DFT results

## O vacancy decorated with 2 F atoms near the amorphous HfO₂/amorphous InGaZn₄O₇ interface, 2.7 angstroms inside the InGaZn₄O₇ (amorphous) from interface 1
r2SCAN results
remark: one site in one model; includes a wider rearrangement of the stack; not checked against measurements
binding energy (positive if bound) relative to 2 free F atoms (charge 0 before and after): 10.08 eV

## (110) surface of α-PdCl₂, reaction Pd* + NH3(g) → Pd(NH3)* at a top Pd atom (originally bonded to 4 Cl), in-plane supercell area: 1.55 nm2
rev-vdW-DF2//r²SCAN+rVV10 results
remark: not checked against measurements
reaction energy of the ligand's uptake: -0.52 eV

## amorphous multicomponent oxide with In, Ga and Zn cations in a mole ratio of 10:1:1, O atom (bonded to 3 In at 2.05 to 2.08 Å), defect-free, melt-quenched sample 4
HSE06 on r²SCAN geometries results
remark: such values missed their lab check; a learned potential made the glass
quadrupole coupling C_Q of ¹⁷O: 5.31 MHz

## aqueous-phase reaction of H2O with SiHF₂-SiH₃ (Si cluster model) that breaks the Si-Si bond, extra explicit H2O: 3, medium: pure water, mechanism: associative
LC-ωPBE-D3(BJ)/SMD//B3LYP-D4 results
remark: this method missed its lab check
Gibbs energy of the reactant complex relative to the separated reactants (25 °C): 19.0 kJ/mol
Gibbs energy of the first transition state relative to the separated reactants (Si-O forms and 2 H transfers, 25 °C): 43.5 kJ/mol
Gibbs energy of the intermediate relative to the separated reactants (adduct, 25 °C): 21.2 kJ/mol
Gibbs energy of the second transition state relative to the separated reactants (Si-Si breaks and 3 H transfers, 25 °C): 96.0 kJ/mol
Gibbs energy of the product complex relative to the separated reactants (25 °C): -97.4 kJ/mol

## aqueous-phase reaction of H2O with SiH(SiH₃)(OH)-SiH₃ (Si cluster model) that breaks the Si-Si bond, extra explicit H2O: 3, medium: pure water, mechanism: associative
LC-ωPBE-D3(BJ)/SMD//B3LYP-D4 results
remark: this method missed its lab check; the change with temperature is unreliable
log10 of the Eyring rate per bond in s⁻¹ (80 °C, in pure water): -5.5
log10 of the Eyring rate per bond in s⁻¹ (160 °C, in pure water): -3.6

## phosphosilicate glass (PSG) with P:Si = 1:8 (Si₃₂P₄O₇₄ model), reaction P=O + HF → P(F)-OH of one molecule with one P=O bond, at one 1.45 Å bond picked as typical, with the attacked P bonded to O at 1.45, O at 1.55, O at 1.55 and O at 1.59 Å, and the double bond's O to 1 P, before the molecule comes
r²SCAN+rVV10 results
remark: the glass is a bond-switching model
Bader charge of the attacked P: 3.78 e
Bader charge of the double bond's O: -1.48 e

## O-site F dopant in amorphous InGaZnO (In/Ga/Zn = 3/1/1), n-type limit (E_F at the CBM), ½F₂ and ½O₂ reservoirs, O site with pre-defect bonds to In of 2.12, 2.24, 2.34 and 2.37 Å
HSE06 (relaxed in HSE06) results
remark: a learned potential made the glass; not checked against measurements; one site in one model; a lower form of another sort isn't counted
formation energy (charge +1): -1.32 eV

## amorphous HfO₂ with 6.7 OH/nm², reaction O-H* + HfCp2Me2 → O-Hf(C5H5)2Me* + CH4 (HfCp2Me2 = bis(cyclopentadienyl)dimethylhafnium) at a full inhibitor layer of bis(dimethylamino)dimethylsilane (bound by SiMe2(NMe2)2 + H* → SiC4H12N* + C2H7N; 1.7 per nm²), 10 Pa gas pressure, 1.19 nm² cell
transition-state theory on HSE06-D3(BJ)//r²SCAN+rVV10 results
remark: not checked against measurements; one patch of a glass that a learned potential made; with estimated vibrations
log10 of the net rate per site in s⁻¹, ignoring competing reactions (150 °C): -19.1
log10 of the net rate per site in s⁻¹, ignoring competing reactions (250 °C): -15.9
log10 of the net rate per site in s⁻¹, ignoring competing reactions (350 °C): -13.8

## rutile TiO2 with 1 Al for Ti and 1 Ta for Ti in 8 formula units, lowest arrangement found, (001) film at 0% biaxial strain, space group Cm, the ideal rutile cell's axes a ≤ b
PBEsol results
remark: not checked against measurements; the cell is polar, so this may be a frozen ferroelectric's response; undoped rutile TiO2 comes out much too soft; includes local shifts around the defects
ionic polarization from formal charges: 7.4 μC/cm²

## amorphous multicomponent oxide with In, Ga and Zn cations in a mole ratio of 3:1:2, In atom (bonded to 4 O; 3.89 Å from the defect) at interstitial H (charge -1; as a hydroxyl; nearest metals Zn at 2.5 Å, Ga at 2.6 Å, Zn at 2.6 Å, Zn at 2.6 Å and In at 2.7 Å)
LAK on r²SCAN geometries results
remark: such values missed their lab check, which had only other elements; a learned potential made the glass; it may ionize in a larger cell; metals trap two of the electrons, and in HSE06 such forms are almost never as stable as charge +1; includes a lasting rearrangement of the glass; the sign means little, as η is near 1
quadrupole coupling C_Q of ¹¹⁵In: 278 MHz

## O-site F dopant in amorphous InGaZnO (In/Ga/Zn = 1/3/6), 3-site mean, cations around the defect anion: 1 Ga and 2 Zn, E_C − E_F = 0, ref. ½F₂ and ½O₂
HSE06 results
remark: a learned potential made the glass; not checked against measurements; some of its traps are shallow in r2SCAN, and may ionise in a larger cell
formation energy (charge -1): 0.69 eV

## AlB2-type CaGa₂, r2SCAN-relaxed structure
LAK + Boltzmann transport with a constant mean free path results
remark: the same calculation in r2SCAN missed its lab check; the lattice has imaginary phonons at 295 K in one or more functionals
apparent carrier density from the size of the mean Hall coefficient at 295 K: 2.21 ×10²² cm⁻³
Hall mobility at 295 K per nm of mean free path: 1.77 cm²/(V s)